1. Ca6Ag5Ge (#65): r²SCAN real part ε1 of the complex permittivity for 633 nm light -9.8, imaginary part of the relative permittivity at 633 nm 8.2